First-principles data

adsorbed F atom on the bare (111) surface of nickel, 1.20 adsorbates per nm²
functional: rev-vdW-DF2
length of the shortest adsorbate-to-surface F-Ni bond: 2.04 Å